At the HSE06+D3 level, SbAsTeSe2 [P21/c] shows a theoretical band gap Eg of 1.01 eV.

At the PET-MAD corrected by r2SCAN, by classical dynamics at 300 K level, Pa3AsN4 [Cmcm] (temperature: 1600) shows a linear expansion coefficient α at 300 K from MD with a DFT-corrected force field of 7.1 ×10⁻⁶ K⁻¹.

At the DFT-HSE06 level, BeGaSiN₃ [#9] shows an atomic volume of 9.2 Å³ per atom.

At the r2SCAN, against HSE06's band edges level, a substitutional Ca impurity at the Y site (CaY) in Ba₃Y₄O₉ [#146] shows a donor level below the CBM of 4.38 eV, a dopant acceptor ionisation energy from the valence-band edge of 0.80 eV and a deepest defect energy level (above the VBM or below the CBM, whichever is closer) of 0.80 eV.

According to DFT-r2SCAN, LiTa₃Os₄(114) [#141] has an E_vac − EF of 4.08 eV.

According to DFT-r2SCAN, Na₂MgSi(0001) [#194] has a surface formation energy of 0.27 J m⁻².

According to DFT-HSE06, Hf₃TaNi₄InSn₃ [#111] has a theoretical band gap Eg of 0.54 eV.

At the DD-r2SCANH with spin-orbit coupling level, CuAl₂VN₄ [#121] shows a theoretical band gap Eg of 1.90 eV.

At the band alignment (HSE06, as a correction to r2SCAN) level, the (1-30) surface of Sc2TiO5 [P1] (remark: a learned potential puts a cut that couldn't be used 0.10 J/m² lower) shows a HSE06 conduction band offset relative to GaAs of 1.81 eV, a HSE06 VBO for holes coming from GaAs of 1.88 eV and a HSE06 limiting barrier height from GaAs at the most stable surface of 1.81 eV.

According to DFT-r2SCAN, CoB [#141] has a bulk modulus of 309 GPa.

At the DFT-HSE06 level, RbNaGe2O5 [P21] shows an atomic volume of 16.8 Å³ per atom.

According to DFT-r2SCAN, Sr₂La₂Sc₂O₇S [#65] has an atomic volume of 16.1 Å³ per atom.